First-principles data

crystal, symmetry, case, functional, remark, result
bare (111)-oriented iridium surface, -, "C atom (bonded to N and 3 C) of intact adsorbed Ta(NtBu)(NEt2)3, adsorbed at an areal density of 0.63/nm²", r2SCAN on r2SCAN+rVV10 geometries, -, ground-state Bader charge of C 0.39 e; atoms-in-molecules (AIM) charge on C with the core vacancy present and its charge counted -0.65 e; core-hole-induced increase in the adsorbate's Bader electron count (overestimates CT) 0.61
Ni3Si, Pm-3m, "L1_2 phase, under uniaxial tensile stress along [111]", r2SCAN meta-GGA, past the first instability in r2SCAN, volume change at 10% tensile strain 6.1 %; volume change at 12.5% tensile strain 7.8 %; volume change at 15% tensile strain 9.6 %; volume change at 17.5% tensile strain 11.3 %; volume change at 20% tensile strain 13.2 %; volume change at 22.5% tensile strain 15.0 %
monoclinic HfO2, P2_1/c, "S replacing O neighboring C replacing O, charge +1, spin 1/2, on the O site with 3 Hf at a mean 2.08 Å and the O site with 3 Hf at a mean 2.08 Å, about C1 symmetry, nucleus: S with 1 C at 1.72 Å and 4 Hf at 2.42 to 3.06 Å, part of the defect, 1.72 Å from the atom with the most spin", DD-PBE0 on HSE06 geometries, -, ³³S NQCC -22.4 MHz; net spin within the atom's Voronoi cell 0.112 electrons
elementary step CHCHCHC* → CCHCHC* + H* at the Al/Ru-terminated (110) surface of RuAl, -, -, rev-vdW-DF2, -, "d(C–H) at the transition state for the bond being cleaved 1.54 Å; rigid-slab imaginary frequency at the first-order saddle point, given as a positive number 765 cm⁻¹; net adsorbate charge at the transition state from Bader analysis -1.51 e; ZPE difference between transition state and initial state -0.12 eV"
ZrB2, P6/mmm, "Hf diffusing by the vacancy mechanism, Zr sublattice, paired with V_Zr, rich limits at the elemental references or the onset of spontaneous vacancy formation, other compounds not considered", r2SCAN meta-GGA, this method missed its lab check; may not be converged with the cell's size; diffusion in real samples may be far faster, Zr-rich activation energy for diffusion via equilibrium vacancies 11.41 eV; B-rich activation energy for diffusion via equilibrium vacancies 8.22 eV
"amorphous multicomponent oxide with In, Ga and Zn cations in a mole ratio of 2:3:1", -, "In atom (neighbours O at 2.12, 2.15, 2.17, 2.21 and 2.38 Å; H at 2.08 Å; nearest metal Ga at 2.92 Å; 2.08 Å from the defect) at an O vacancy with one H 3.3 Å away (charge 0; as H on metal; the missing O was bonded to 2 In, 1 Ga and 1 Zn; the metals nearest to the vacant site are In at 1.9 Å, In at 2.0 Å, In at 2.6 Å, In at 2.8 Å and Ga at 3.4 Å)", HSE06 on r2SCAN geometries, a learned potential made the glass; this form is never the stable one in HSE06, integrated s spin density within the atom's PAW sphere 0.001 electrons; spin-up minus spin-down p occupancy of the atom's PAW sphere 0.000 electrons; d-projected spin population within the atomic PAW sphere 0.000 electrons
2H-MoTe2, -, Rh replacing Mo, DD-RSH-CAM, a charge may not be stable; a further charge may be stable, most positive stable charge state 1 e
interstitial C at the Σ3 (111)[1-10] symmetric tilt grain boundary in fluorite NiSi2, -, "optimal segregation site, A = 0.88 nm² per solute atom", r2SCAN meta-GGA, -, Bader partial charge of the C impurity atom -1.95 e; V_Vor(C solute) 12.3 Å3
biaxially strained (−3.0%) clean Ge(001)-(2×1), -, "neutral P atom on Ge's site, 1.20 nm² simulation cell", RPBE//r2SCAN+rVV10, r2SCAN+rVV10 missed its lab check, energy change on moving the atom from the ninth to the second layer -0.93 eV
Rh, Fm-3m, "(111) cleavage through a layer of substitutional Mn on Rh sites, Mn areal density 4.0 nm⁻², i.e. 1 per 4 in-plane primitive cells, uncharged cell, interlayer spacing 2.19 Å at the cut", r2SCAN meta-GGA, not checked against measurements; r2SCAN probably overstates the clean faces' magnetism, relaxed work of separation W_sep (both surfaces combined) 4.42 J m⁻²
Ti, P6_3/mmc, "free-standing (10-10) nanofilm (thickness 1.27 nm), 10 atomic layers thick, both Ti surface layers 0.85 Å above the subsurface layer as cut, current in the [0001] direction at 300 K", PBEsol on rescaled r2SCAN geometries, not checked against measurements; functionals differ widely on its moments, ballistic conductance per unit width 9.46 G₀/nm; ballistic conductance per unit cross-sectional area 0.583 ×10¹⁵ S/m²; ballistic conductance per unit area relative to bulk 0.790; (σ/τ)/(σ/τ)_bulk at equal constant τ 0.469; G↑/(G↑ + G↓) in the ballistic limit (↑ = majority spin) 55 %
As on the Ga site near the interface of Al2O3 on As-terminated In0.5Ga0.5As(001), -, "d = 5.4 Å from interface 2 into In0.5Ga0.5As, bottom As-terminated (001) face of In0.5Ga0.5As facing Al2O3, 4-fold As coordination", TASK, one site in one model; a metastable level in HSE06; not converged with the cell's size; the same calculation in HSE06 missed its lab check, "E(-1/-2) − EV, with EV of In0.5Ga0.5As 0.74 eV"
aqueous Sn-O scission with HCl as the etching species (SnF3-OSn(OH)3 cluster for SnO2), -, "3 extra explicit H2O, [preassociated etchant] = 1 M, via initial coordination of the entering group to the metal", PBE0-D3(BJ)/SMD//B3LYP-D4, "this method missed its lab check; the metal has fewer neighbors than in many solids, so may react far more easily than its film; the metal may hold too few waters; ωB97M-V's barriers on metals are below measured ones; forms with a further bridge, which can be much lower, were left out", "free energy of activation ΔG_act (25 °C, max. rise from reactants or any prior minimum) 63.6 kJ/mol; log10(k_Eyring/s⁻¹) per bond at 25 °C with 1 mol/L pre-associated etchant 1.6"
amorphous InGaZnO4 with a low mass density of 5.53 g cm⁻³, -, "O atom (bonded to 3 In; 2.94 Å from the defect) at an O vacancy with one H 3.2 Å away (charge -1; as H on metal; the missing O was bonded to 3 In and 1 Ga; the metals nearest to the vacant site are Zn at 1.4 Å, In at 1.8 Å, In at 2.3 Å, Ga at 3.0 Å and Ga at 3.5 Å)", HSE06 on r2SCAN geometries, "such values missed their lab check; a learned potential made the glass; metals trap two of the electrons, and in HSE06 such forms are almost never as stable as charge +1; includes a lasting rearrangement of the glass", electric quadrupole coupling constant C_Q of the O-17 nucleus 5.35 MHz
amorphous In-Ga oxide (In:Ga = 1:5), -, "Ga atom (bonded to 4 O; 3.97 Å from the defect) at an O vacancy (charge +2; the missing O was bonded to 3 Ga; nearest metals Ga at 1.4 Å, Ga at 2.2 Å, Ga at 2.4 Å, Ga at 3.4 Å and Ga at 3.5 Å)", HSE06 on r2SCAN geometries, "such values missed their lab check; a learned potential made the glass; the structure isn't a minimum in HSE06; includes a lasting rearrangement of the glass; the sign means little, as η is near 1", nuclear quadrupole coupling constant C_Q of ⁷¹Ga -16.6 MHz
"Ge(100)-(2×1), with one H on each dimer atom", -, "etch step (*Ge)2(*GeH)GeF + HCl(g) → (*Ge)2GeClF + *GeH2 (HCl breaking the Ge-Ge dimer bond), 1.28 nm² cell", rev-vdW-DF2//r2SCAN+rVV10, r2SCAN+rVV10 missed its lab check on barriers, activation energy from the adsorbed state 1.30 eV
alpha-BeO, -, "C replacing Be, RTA at 300 K, 1×10²⁰ cm⁻³ defects in the -2 charge state, C displaced on relaxation into an interstitial–vacancy-like pair, without phonon–carrier scattering", HSE06 (partly with r2SCAN force constants) + T-matrix and Boltzmann transport, the same calculation in r2SCAN missed its lab check on dopants that give free carriers; the defect's scattering is probably a little low, frequency up to which the spectral thermal conductivity integrates to 50% of κ_lat 7.7 THz; Λph at 50% cumulative κph 31 nm
hydroxylated alpha-phase Al2O3 (0001) with 15.3 × 10¹⁴ bridging OH groups per cm², -, "C atom (in a molecule with no bond to the surface; bonded to O and Co; one of 6 alike) of intact adsorbed dicobalt hexacarbonyl tert-butylacetylene, adsorbed at an areal density of 0.73/nm²", PBEsol ΔSCF on r2SCAN+rVV10 geometries, "its lab check passed, but had no case like this; less sure, as electrons probably drifted into a level that the hole pulls down", "C 1s binding energy (referenced to the vacuum level of the adsorbate-free surface, calibrated to one measured line) 292.29 eV"
Zn substituting for Hf near the a-HfO2/a-InGaZnO4 interface, -, "0.5 Å from interface 2 in a-HfO2, coordinated by 8 O", HISS, one site in one model; includes a wider rearrangement of the stack; involves a charge at which the stack's own anions bond to each other; not converged with the cell's size; the same calculation in HSE06 missed its lab check, "effective electron correlation energy, U_eff, of the defect in charge state +1 -0.54 eV; effective electron correlation energy, U_eff, of the defect in charge state 0 0.82 eV"
"amorphous Si2N2O surface bearing 1.7 NH2 groups, 3.4 OH groups and 3.4 NH groups per square nanometer", -, "etch step (*N)(*O)2Si(NH2) + H2O(g) → (*O)2Si(NH2)(OH) + *NH (H2O breaking the Si-N back bond), fourfold-coordinated Si, initially 1.63/1.64 Å from its O neighbors and 1.71/1.72 Å from its N neighbors, 1.72 Å bond dissociates, 1.18 nm² simulation cell", RPBE//r2SCAN+rVV10, "not checked against measurements; one patch of a glass that a learned potential made; one site of one small amorphous model; the surface is metastable, as it has a lower form", "adsorption energy of the pre-reaction complex (negative if exothermic) -0.30 eV; reaction energy E_rxn of product formation at the best site located, referenced to infinitely separated reactants 0.73 eV"
a-InGaO (In:Ga = 3:1), -, "O atom (bonded to 3 In and 1 Ga at 2.02 to 2.60 Å), defect-free quenched configuration #7", LAK on r2SCAN geometries, such values missed their lab check; a learned potential made the glass, electric quadrupole coupling constant C_Q of the O-17 nucleus 3.25 MHz
"amorphous multicomponent oxide with In, Ga and Zn cations in a mole ratio of 1:1:2", -, "Zn atom (bonded to 4 O; 3.94 Å from the defect) at an O vacancy (charge +2; the missing O was bonded to 4 Zn; nearest metals Zn at 2.2 Å, Zn at 2.5 Å, Zn at 2.6 Å, Ga at 3.3 Å and Ga at 3.6 Å)", r2SCAN meta-GGA, "not checked against measurements; a learned potential made the glass; without the cell's charged background, about 0.2 eV higher per unit of positive charge; with the core hole its sign may differ", "Zn 1s binding energy shift without final-state effects, relative to the Zn average in the defect-free film 0.26 eV; Zn 1s binding energy shift in the initial-state approximation, relative to the same atom without the defect 0.11 eV"
reaction H2* → 2 H* on Al-terminated γ-TiAl(110) precovered with 10.2 CH3 per nm², -, periodic surface cell of 1.37 square nanometres, harmonic transition-state theory on r2SCAN+rVV10//rev-vdW-DF2, the same calculation in rev-vdW-DF2 missed its lab check on clean surfaces' barriers; the surface itself rearranges; the layer rearranges into a lower form than its reference; the layer has a lower arrangement that the search missed; counts from the reactant's rearranged layer; may include a further rebuilding of the surface; the slab's lower magnetic state isn't used, "200 °C forward rate constant, log10(k/s⁻¹) -2.1; 300 °C forward rate constant, log10(k/s⁻¹) 0.0; 400 °C forward rate constant, log10(k/s⁻¹) 1.5; log10 of the reverse rate coefficient in s⁻¹ per surface site at 300 °C, for unit coverages of the reacting species -11.4"
GaN(10-10) slab with each top Ga terminated by a single NH2 and each top N by a single H, -, "O atom (in C5H7O2, which has no bond to the surface; bonded to C; accepting 3 H bonds from N; one of 2 alike) of reacted acetylacetone (enol) (split into C5H7O2 (with no bond to the surface) and H (on N)), adsorbed at an areal density of 1.01/nm²", r2SCAN on r2SCAN+rVV10 geometries, other products may be lower, ground-state Bader charge of O -1.23 e; atoms-in-molecules (AIM) charge on O with the core vacancy present and its charge counted -0.74 e; core-hole-induced increase in the adsorbate's Bader electron count (overestimates CT) 0.11; full span of initial-state O 1s XPS shifts within the set of like atoms (highest − lowest) 0.07 eV
reaction Al(acac)Cl2* → AlCl2* + acac* on Al/Cu-terminated θ-CuAl2(101), -, acac: acetylacetonate, optB88-vdW//rev-vdW-DF2, the same calculation in rev-vdW-DF2 missed its lab check; DFT didn't follow the whole path; the top lies below the separated reactants or products, energy barrier for the surface reaction from the adsorbed initial state 0.41 eV; saddle-point energy with respect to the gaseous reactant -0.85 eV
NO adsorbed on Ru(0001) precovered with 0.6 cymene per nm², -, "1.59 nm² cell, cymene: p-cymene", rev-vdW-DF2, this method missed its lab check on clean surfaces; the clean surface's cell may differ in width, shift in adsorption energy vs. the clean surface (positive if weaker) -0.12 eV
"a 4-atom Sb cluster on θ-TaN(0001), with a full layer of NH in the places of the next N", -, lowest flat-lying form, DFT (PBEsol), an idealized termination, d_min(Sb-Sb) in the cluster 2.76 Å; shortest interatomic distance to H in the surface 2.61 Å; cluster charge by Bader (QTAIM) partitioning -0.35 e; Hirshfeld net spin population N↑ − N↓ of the cluster 0.0 μ_B; adhesion energy relative to the free cluster frozen in its supported geometry (positive = bound) 0.82 eV
ZnO, -, "Ir replacing Zn, charge 0, spin 3/2, about C3v symmetry, nucleus: O with 4 Zn at 1.96 to 1.98 Å, 5.02 Å from the atom with the most spin, mean of 6 alike", HSE06 hybrid DFT, -, principal component of A(¹⁷O) with the smallest absolute value -0.86 MHz; ¹⁷O principal hyperfine coupling constant (middle by magnitude) -0.88 MHz; ¹⁷O HFC principal value Aii (greatest in magnitude) -1.42 MHz; core-polarization contribution to the ¹⁷O isotropic hyperfine coupling constant 0.07 MHz
bare (111)-oriented nickel surface, -, "ordered monolayer of the thiol C8H18S (R-SH → RS* + ½ H2, R = octyl), molecular coverage 4.81 nm⁻², 1 per periodic cell", rev-vdW-DF2, not checked against measurements, monolayer formation energy per molecule from the uncoated substrate and the vapor (negative values favorable) -2.24 eV; reaction energy per unit area relative to the uncoated surface and gas-phase molecules (negative = favorable) -10.8 eV/nm²; surface work function prior to functionalisation 5.36 eV
aqueous Si-Ge scission with HF2⁻ as the etching species (SiH2(GeH3)-GeH3 cluster for SiGe), -, "with 6 extra explicit water molecules and 1 M etchant, via an associative route", ωB97M-V/C-PCM//B3LYP-D4, "this method missed its lab check; rough, as its top isn't a saddle; ωB97M-V's barriers for Ge and SiGe are far above those from measured etch rates", "free energy of activation ΔG_act (25 °C, max. rise from reactants or any prior minimum) 92.0 kJ/mol; base-10 logarithm of the per-bond Eyring rate in s⁻¹ at 25 °C and an etchant concentration of 1 mol L⁻¹ -3.3"
RuTi, Pm-3m, "Au on Ru's site, rich limits set by the pure elements or spontaneous vacancies, ignoring other compounds", PBEsol on r2SCAN geometries, not checked against measurements, "solution energy of Au under Ru-rich conditions, relative to bulk Au 1.44 eV; solution energy of Au under Ti-rich conditions, relative to bulk Au -0.07 eV"
GaAs, F-43m, "interstitial O at the Ga-core 90° Lomer dislocation, Burgers vector 1/2⟨110⟩, line along ⟨110⟩, glide plane (001), core structure: 5/7 ring, one defect per 16.0 Å of line", r2SCAN meta-GGA, the crystal between the cell's cores is strongly sheared, "distance between oxygen and its closest atom in the bulk, charge 0 1.75 Å; Löwdin atomic charge on O in the bulk (q = 0) -0.73 e; V_rel in bulk (charge state 0) 13.2 Å3"